DFT (r2SCAN) predicts that an O atom (bonded to 4 In; 2.70 Å from the defect) at an O vacancy holding one H (charge -1; as H on metal; the missing O was bonded to 4 In; nearest metals In at 1.7 Å, In at 2.3 Å, In at 2.4 Å, In at 2.7 Å and In at 3.2 Å) in amorphous ternary oxide containing indium and gallium in a mole ratio of 3 to 1 (remark: not checked against measurements; a learned potential made the glass; it may ionize in a larger cell; metals trap two of the electrons, and in HSE06 such forms are almost never as stable as charge +1; without the cell's charged background, about 0.2 eV higher per unit of positive charge; with the core hole its sign may differ) has an initial-state ΔBE(O 1s) vs. the O mean in the defect-free film of -0.01 eV and an O 1s binding energy shift in the initial-state approximation, relative to the same atom without the defect of -0.37 eV.

r2SCAN molecular dynamics gives one impact of a neutral 50 eV Ar atom on a-SiO2 surface model carrying 1.4 free OH per square nanometre (incident along the normal, aimed at a point 0.1 Å from the highest Si atom, on a line that passes 1.28 Å from O at the top and 1.96 Å from H 0.1 Å above the top, slab at 0 K) (remark: one trajectory, not a mean; a learned potential made the glass) a closest-approach distance r_min of the projectile to any hydrogen atom of 2.19 angstrom, a closest-approach distance r_min of the projectile to any oxygen atom of 1.71 angstrom, a closest-approach distance r_min of the projectile to any silicon atom of 1.39 angstrom, a largest recoil energy imparted to any one oxygen atom of the target of 13.67 eV, a largest recoil energy imparted to any one silicon atom of the target of 13.65 eV and a largest recoil energy imparted to any one hydrogen atom of the target of 0.85 eV.

hybrid DFT (HSE06) gives a nearest-neighbor N_i–Bi_Si pair in c-silicon (charge +1, spin 1/2, about Cs symmetry, nucleus: Si with 3 Si at 2.34 Å and 1 Bi at 2.71 Å, 6.0 Å from the atom with the most spin) (remark: sensitive to the k-mesh) a local spin population from Voronoi analysis of 0.174 electrons, a s-orbital spin population in the atom's PAW sphere of 0.009 electrons and a Np↑ − Np↓ in the atom's PAW sphere of 0.065 electrons.

r2SCAN+rVV10//rev-vdW-DF2 predicts that the reaction WCl5* → WCl4* + Cl* on Si-terminated tetragonal WSi2(112) precovered with 4.8 CH3 per nm² (1.24 nm² cell) (remark: the same calculation in rev-vdW-DF2 missed its lab check on clean surfaces' barriers; an adsorbed state may be short-lived; the surface itself rearranges; the layer rearranges into a higher form than its reference, and a lower one may exist; getting through the layer probably has a higher barrier) has an energy barrier for the surface reaction from the adsorbed initial state of 0.97 eV.

DFT (r2SCAN) gives cleavage through a sheet of Cu on Ru sites in the (0001) plane of Ru in P63/mmc (15.79 Cu per nm² or 1 per primitive cell of the plane, neutral cell, cut between atomic planes 2.13 Å apart) a rigid decohesion energy at an opening of 2.2 Å of 3.484 J/m² and an unrelaxed cleavage energy at full separation of 3.870 J/m².

harmonic transition-state theory on optB88-vdW//rev-vdW-DF2 predicts that the loss of one O atom from adsorbed MoO2Br2 to the Mo(110) surface, leaving MoOBr2* and O*, at a silicon precoverage of 10.7 atoms per nm² (periodic surface cell of 1.12 square nanometres) (remark: the same calculation in rev-vdW-DF2 missed its lab check on clean surfaces' barriers; an adsorbed state may be short-lived; may be too fast, as any rise to the separated fragments isn't counted) has a log10(kf/s⁻¹) at 200 °C of 5.7, a log10(kf/s⁻¹) at 300 °C of 7.0 and a log10(kf/s⁻¹) at 400 °C of 7.8.

LAK on r2SCAN geometries gives an O atom (bonded to 1 In and 2 Ga at 1.84 to 2.19 Å) in non-crystalline In–Ga–Zn oxide with [In]:[Ga]:[Zn] = 2:3:1 (melt-quench model no. 6, without defects) (remark: such values missed their lab check; a learned potential made the glass) an oxygen-17 quadrupolar coupling C_Q of 4.66 MHz.

binary-encounter-Bethe (BEB) theory on Hartree-Fock orbitals with an ωB97M-V threshold gives gaseous NiCl2 (name: nickel dichloride) (remark: not checked against measurements) a Maxwellian electron-impact ionization rate coefficient at Te = 5 eV of 1e-14 m³/s.

rev-vdW-DF2//r2SCAN+rVV10 predicts that the removal of one surface atom as Au(g) on initially bare Au(100), after adsorbing 17.8 H per nm² (1.34 nm² cell) (remark: not checked against measurements; a rebuilt layer, which a real surface needn't reach; an upper bound) has a removal energy at the easiest site found, with any ligands taken from the surface of 3.55 eV.

hybrid DFT (HSE06) gives N on O's site next to N on O's site in monoclinic ZrO2 in P21/c (charge +2, spin 1, on the O site with 3 Zr at a mean 2.09 Å and the O site with 3 Zr at a mean 2.09 Å, about C1 symmetry, nucleus: Zr with 5 O at 2.03 to 2.17 Å and 2 N at 2.23 to 2.38 Å, 2.23 Å from the atom with the most spin) (remark: the ground state is unsure; the isotropic part is numerically unsure by about 3 MHz; the isotropic part lacks core polarization) a ⁹¹Zr hyperfine interaction tensor eigenvalue closest to zero of 4.06 MHz, an A(⁹¹Zr) principal value (middle in magnitude) of 18.7 MHz and a ⁹¹Zr hyperfine interaction tensor eigenvalue of greatest magnitude of 19.9 MHz.

HSE06 on r2SCAN geometries gives an O atom (bonded to 4 Zn; 3.19 Å from the defect) at interstitial H (charge -1; as a hydroxyl; nearest metals Zn at 2.5 Å, Zn at 2.5 Å, Zn at 2.6 Å, Zn at 2.6 Å and Zn at 2.9 Å) in amorphous ternary oxide containing gallium and zinc in a mole ratio of 1 to 5 (remark: such values missed their lab check; a learned potential made the glass; it may ionize in a larger cell; metals trap two of the electrons, and in HSE06 such forms are almost never as stable as charge +1; includes a lasting rearrangement of the glass) an oxygen-17 quadrupolar coupling C_Q of -1.65 MHz.

ωB97X-D3(BJ) predicts that the gas-phase reaction Si(OCH3)3(CH2CH2CH3) + Si(OH)(OSiH3)3 → Si(OH)(OCH3)2(CH2CH2CH3) + Si(OCH3)(OSiH3)3 (second reactant: a molecular model of a lone silanol; surface modeled: silica) has a Si-O distance (new bond, first product) of 1.64 angstrom, a Si-O Mayer BO (bond formed, product 1) of 1.27, a Si Hirshfeld charge (first product) of 0.51 e, a r_Si–O (new bond in product 2) of 1.62 angstrom, a Mayer bond index for the Si-O bond formed in the second product of 1.24 and a Hirshfeld net atomic charge on the silicon atom at the site of reaction in the second product of 0.60 e.

r2SCAN+rVV10 gives initially bare Ir(100), after adsorbing 0.9 F per nm² (1.18 nm² cell) an average Bader charge, before surface modification, on surface Ir atoms that receive 1 added F of -0.06 e, a mean QTAIM (Bader) atomic charge of surface Ir in the modified surface, 1 added F attached of 0.20 e, a mean Ir–Ir back-bond length before modification, for back bonds that stay intact, surface Ir bonded to 1 of the added F of 2.673 angstrom and a ⟨d(Ir–Ir)⟩ of the intact back bonds after modification for surface Ir bonded to 1 of the added F atoms of 2.711 angstrom.

DFT (r2SCAN) predicts that Si_Mg in cubic Mg1 Se8 Zn7 in F-43m, #216 (atomically ordered alloy) (remark: this charge state isn't settled) has a Bader charge on Si for defect charge state q = +2 of 2.12 e and a Bader charge on Si for defect charge state q = 0 of 0.90 e.

r2SCAN+rVV10 predicts that the reaction Si-H + HBr → Si-Br + H2 of one molecule with one Si-H bond in hydrogenated amorphous silicon, with 10% H (modelled as H12Si108) (at one 1.5 Å bond picked as typical, with the attacked Si bonded to H at 1.50, Si at 2.33, Si at 2.35 and Si at 2.48 Å, and the leaving H to 1 Si, before the molecule comes) (remark: a learned potential made the glass) has a Bader charge on Si at the site of attack of 0.65 e and a net atomic charge of the leaving H from Bader analysis of -0.62 e.

PBEsol on HSE06 geometries gives a nearest-neighbor Li_i–Ca_Ga pair in wurtzite gallium nitride (charge +1, spin 1/2, about Cs symmetry, nucleus: Ga with 4 N at 1.93 to 1.95 Å, 4.6 Å from the atom with the most spin, mean of 2 alike) a ⁶⁹Ga quadrupole coupling constant of -4.38 MHz and a local spin population from Voronoi analysis of 0.004 electrons.

HISS gives a Si vacancy near the interface of ZrO2/SiO2 on Si(001) (1.7 Å into the Si from interface 1, the upper (001) face of Si against SiO2, at a site bonded to 4 Si, Fermi level at the VBM of Si, against Si) (remark: one site in one model; a nearby site is lower; a lower state of another sort isn't counted; includes a wider rearrangement of the stack; not converged with the cell's size; not checked against measurements) a defect formation energy in charge state -2 of 6.29 eV.

PBEsol on HSE06 geometries predicts that a nearest-neighbor Si_Hf–N_O pair in polar orthorhombic hafnium oxide in Pca21, #29 (charge 0, spin 1/2, on the O site with 3 Hf at a mean 2.10 Å, about C1 symmetry, nucleus: O with 4 Hf at 2.11 to 2.27 Å, 2.88 Å from the atom with the most spin) (remark: this charge is never the stable one; the electron may be partly the host's own) has an isotropic hyperfine parameter a for ¹⁷O of -5.32 MHz, a ¹⁷O dipolar hyperfine coupling T (A∥ = a_iso + 2T) of -3.16 MHz, a ¹⁷O nuclear quadrupole coupling e²Qq/h of -1.53 MHz and a local spin population from Voronoi analysis of 0.019 electrons.

DFT (r2SCAN) predicts that C on O's site with added H near the interface of amorphous HfO2 on amorphous InGaZn4O7 (0.2 Å into the amorphous HfO2 from interface 1) (remark: one site in one model; includes a wider rearrangement of the stack; an unsure charge correction; its depth differs with its charge; the passivant doesn't stay bonded at the defect; not checked against measurements) has a binding energy (positive if bound) relative to interstitial H 5.8 Å into the amorphous InGaZn4O7, Fermi level at the VBM of amorphous InGaZn4O7 of -0.11 eV, an Eb (positive if bound) vs. interstitial H 5.8 Å into amorphous InGaZn4O7, EF at mid-gap of amorphous InGaZn4O7 of -0.11 eV and a binding energy (positive if bound) relative to interstitial H 5.8 Å into the amorphous InGaZn4O7, Fermi level at the CBM of amorphous InGaZn4O7 of 0.09 eV.

DFT (r2SCAN) gives interstitial F in WC in P-6m2 (most stable site, F next to 3 W and 6 C) a F LVM energy (lowest of 3 modes, fixed host) of 44 meV, a second-lowest of the three local vibrational mode energies of F (host atoms fixed) of 102 meV and an energy of the highest of the three local vibrational modes of F in a frozen host lattice of 102 meV.

rev-vdW-DF2 predicts that NH2* + O* → NH* + OH* on Al-terminated D0₂₃-ZrAl3(110) (remark: this method missed its lab check) has an energy barrier measured from the isolated adsorbed reactants of 1.33 eV.

DFT (r2SCAN) predicts that a solute Pd atom at the [1-10] symmetric tilt CSL boundary Σ19(331) in FCC Cu (lowest-energy site, one solute atom per 1.11 nm²) has a d_min(Pd-Cu) at the Pd solute of 2.57 angstrom, a Bader partial charge of the Pd impurity atom of -0.39 e and a site volume of the Pd solute from Voronoi tessellation of 12.7 Å^3.

hybrid DFT (HSE06) gives Mg_i in zinc-blende ZnS (μi = μi(pure element) for every species) (remark: a lower state may be missing; not checked against measurements) a formation energy ΔEf with the Fermi level at the center of the bandgap of 0.87 eV, a q minimizing the formation energy E_f(q) at EF = Eg/2 above the VBM of 2 e and a defect formation energy ΔHD,q (q = +2, EF = EV) of -2.50 eV.

DFT (r2SCAN) predicts that Al diffusion along the coincidence interface of Cu(111) with Ta-terminated trigonal Ta2N(0001) (periodic interface cell with 13:9 surface cells, 13.9° between the lattices, Ta2N strain -1.2% × -1.2%) (remark: this method missed its lab check; an idealized interface) has a sum of migration energy along [-101] and any defect formation energy of 1.55 eV, a sum of migration energy along [1-21] and any defect formation energy of 1.55 eV, a minimum activation energy over directions, referenced to bulk diffusion of -0.33 eV and a Qgb,min − Q_bulk + E_seg of -0.44 eV.

r2SCAN with HSE06 band edges gives Ge_Mg in orthorhombic Mg1 O2 Zn1 in Pmc21, #26 (ordered alloy, at the chemical-potential limit that minimizes the defect formation energy, μ_Ge = 0 eV and μ_Mg = -2.91 eV referenced to the elements) (remark: the host itself is unstable; the chemical potentials are unsure; not checked against measurements) a defect formation energy ΔHD,q (q = +2, EF = EV) of -5.08 eV and a formation energy ΔEf with the Fermi level at the center of the bandgap of -1.21 eV.

r2SCAN-D4/SMD//B3LYP-D4 predicts that H2O, assisted by NH3, cleaving the Si-Si bond of Si(OH)F-Si in water on an edge of a ten-atom silicon cluster capped with H modelling a (100) surface (3 additional explicit water molecules, 1 M etchant, associative mechanism) (remark: this method missed its lab check; the change with temperature is unreliable) has a log10 of the per-bond transition state theory rate in s⁻¹ at 80 °C in 1 M etchant of 5.8.

r2SCAN with half a core hole gives an O atom (of a hydroxyl; neighbours Ga at 1.97 Å (which has 5 O), In at 2.15 Å (6 O), Zn at 2.21 Å (5 O); H at 0.997 Å; 1.0 Å from the defect) at interstitial H (charge +1; as a hydroxyl; nearest metals Zn at 2.5 Å, Ga at 2.6 Å, In at 2.6 Å, Ga at 2.8 Å and Ga at 2.8 Å) in amorphous In-Ga-Zn oxide (In:Ga:Zn = 1:4:1) (remark: such values missed their lab check; a learned potential made the glass; includes a lasting rearrangement of the glass) an E_onset(with defect) − E_onset(without defect) for the same atom's O K-edge absorption of 1.35 eV and a centre-of-gravity shift of the O K-edge absorption spectrum with respect to the same atom in the defect-free cell of 1.28 eV.

LAK on r2SCAN geometries predicts that an O atom (bonded to 4 Zn; 3.06 Å from the defect) at an O vacancy (charge 0; the missing O was bonded to 2 In and 2 Zn; nearest metals Zn at 1.4 Å, In at 1.8 Å, Zn at 1.9 Å, In at 2.5 Å and In at 3.5 Å) in non-crystalline In–Ga–Zn oxide with [In]:[Ga]:[Zn] = 2:1:3 (remark: such values missed their lab check; a learned potential made the glass) has an oxygen-17 quadrupolar coupling C_Q of 2.86 MHz.

HSE06 on r2SCAN geometries predicts that an O atom (bonded to 3 In and 1 Zn; 3.59 Å from the defect) at an O vacancy holding one H (charge -1; as H on metal; the missing O was bonded to 1 In and 2 Zn; nearest metals Zn at 1.7 Å, Zn at 1.9 Å, In at 2.1 Å, Zn at 3.3 Å and Zn at 3.5 Å) in amorphous ternary oxide containing indium and zinc in a mole ratio of 1 to 1 (remark: such values missed their lab check; a learned potential made the glass; it may ionize in a larger cell; metals trap two of the electrons, and in HSE06 such forms are almost never as stable as charge +1) has an oxygen-17 quadrupolar coupling C_Q of -3.52 MHz.

optB88-vdW//rev-vdW-DF2 predicts that Ru(PF3) adsorbed on Ru/Si-terminated CsCl-type RuSi(110) precovered with 14.4 Si per nm² (0.97 nm² cell) (remark: the same calculation in rev-vdW-DF2 missed its lab check on clean surfaces; an adsorbed state may be short-lived) has a formation energy relative to Ru(s), HF(g), PH3(g) and H2(g) of -3.64 eV and an adsorption energy difference from the bare surface (positive if weaker) of -2.20 eV.

HSE06 on r2SCAN geometries predicts that a Ga atom (with a share of the trapped electrons; neighbours O at 1.89, 1.95 and 2.00 Å; nearest metal Ga at 2.48 Å; 1.83 Å from the defect) at an O vacancy holding one H (charge -1; as H on metal; the missing O was bonded to 3 Ga; nearest metals Ga at 1.5 Å, Ga at 1.8 Å, Ga at 2.2 Å, Ga at 3.3 Å and Ga at 3.4 Å) in Ga2O3 in the amorphous phase (remark: such values missed their lab check; a learned potential made the glass; metals trap two of the electrons; the sign means little, as η is near 1) has a C_Q (e²qQ/h) of ⁷¹Ga of -17.6 MHz and a ηQ of 1.

CCSD(T)//ωB97X-D3(BJ) predicts that gaseous TeMePh (name: methyl(phenyl)tellurium) (remark: not checked against measurements; the ion is at best metastable) has an electron affinity (adiabatic, anion in loosely held pieces) of 0.05 eV and a VDE (fragmented anion, loosely held together) of 2.18 eV.